## InGaZnO$_{4}$ (amorphous, low density, 5.53 g/cm³), O atom (bonded to 2 Ga and 1 Zn; 2.88 Å from the defect) at an O vacancy holding one H (charge +1; as H on metal; the missing O was bonded to 1 Ga and 2 Zn; nearest metals Zn at 2.1 Å, Ga at 2.2 Å, Zn at 2.5 Å, Zn at 3.3 Å and Ga at 3.8 Å)
r2SCAN meta-GGA results
remark: such values missed their lab check; a learned potential made the glass; includes a lasting rearrangement of the glass
quadrupole coupling C_Q of ¹⁷O: 5.29 MHz
field-gradient asymmetry η: 0.52